According to r2SCAN, KCuZnTiSe3S (Ama2) has a shear modulus μ of 11 GPa and a Young modulus of 28 GPa.